{"formula": "Zr₂Nb₂CN", "sg": "P4mm", "case": "Hf_Zr center (next to 1 N), Hf doping level: 12.5%", "xc": "r2SCAN", "lattice parameter a [angstrom]": 3.155, "c [angstrom]": 9.119, "⟨dNN⟩ at the dopant site [angstrom]": 2.235, "lattice volume change on a per-atom basis [%]": -0.216}